{"formula": "V2Cu6S4TeSe3", "sg": "Cm, #8", "xc": "SCAN0", "calculated band gap E_g [eV]": 2.4}
{"formula": "AuLiH2(11-20) surface", "sg": "R-3m, #166", "case": "14.1 Å slab", "xc": "HSE12", "remark": "doubtful: the k-points may have missed a band edge, or a crossing of bands", "calculated band gap E_g [eV]": 1.8}
{"formula": "Mg2ZnCdSSe3", "sg": "Cm", "xc": "WC", "calculated band gap E_g [eV]": 1.6}
{"formula": "Ru3Ti2Zr", "sg": "P4/mmm, #123", "xc": "GGA-PBEsol", "calculated band gap E_g [eV]": 0.0}
{"formula": "ordered Sb8Te0.5Se2.5", "sg": "P2/m, #10", "xc": "rev-vdW-DF2", "calculated band gap E_g [eV]": 0.0}
{"formula": "PtCaGe(001) surface", "sg": "P2_1/c, #14", "case": "10.5 Å slab", "xc": "HISS", "calculated band gap E_g [eV]": 0.0}
{"formula": "BaPb2C2O6F2", "sg": "R-3m", "xc": "HSE12s", "calculated band gap E_g [eV]": 5.5}
{"formula": "Nb8Ge(110) surface", "sg": "Fmmm, #69", "case": "8.3 Å slab", "xc": "r2SCAN+rVV10", "calculated band gap E_g [eV]": 0.0}